First-principles data

Within r²SCAN+rVV10, the TaO$_{2}$(100) [P4$_{2}$/mnm]/ZnSe(110) [F$\bar{4}$3m] interface (remark: this method failed a lab check: work of separation) is found to have a work of separation of 0.259 J m-2.
Within r²SCAN+rVV10, the PdCoO$_{2}$(01$\bar{1}$2) [R$\bar{3}$m]/NaCl(110) [Fm$\bar{3}$m] interface, coincidence cell 3 (remark: this method failed a lab check: work of separation) is found to have a work of separation of 0.489 J m-2.
Within r²SCAN+rVV10, Os(0001) on polar orthorhombic hafnia-type HfO$_{2}$(210) (remark: this method failed a lab check: a work of adhesion's change between two substrates) is found to have a work of separation of 1.99 J m-2, an effective work of adhesion min(W$_{sep}$, 2γ_metal) of 1.99 J m-2 and an equilibrium contact angle of 117 degrees.
Fm-3m SrO(100) on R-3m NiBr2(0001) was studied in r²SCAN+rVV10, where its work of separation equals 0.341 J m-2, its shortest interatomic distance across the interface equals 3.43 Å and its interface dipole potential step ΔV equals -0.993 eV.
Within r²SCAN+rVV10, the Au(110) [Fm$\bar{3}$m]/NiFe$_{2}$O$_{4}$(100) [Imma] [spinel (110)] interface (remark: this method failed a lab check: work of separation) is found to have a work of separation of 1.13 J m-2.
Within r²SCAN+rVV10, R-3m NaInSe2(10-14) on R-3m NaInS2(10-14) is found to have a work of separation of 0.805 J m-2, a shortest interatomic distance across the interface of 2.69 Å and an interface dipole potential step ΔV of 0.0565 eV.
Pnna BiTaO4(100) on Pnma SrCaSi(101) was studied in r²SCAN+rVV10, where its work of separation equals 2.20 J m-2, its shortest interatomic distance across the interface equals 2.20 Å and its interface dipole potential step ΔV equals 1.16 eV.
Within r²SCAN+rVV10, Pm-3n V3Sn(110) on P42/mnm SnO2(110), fit 2 (remark: this method failed a lab check: work of separation) is found to have a work of separation of 3.21 J m-2.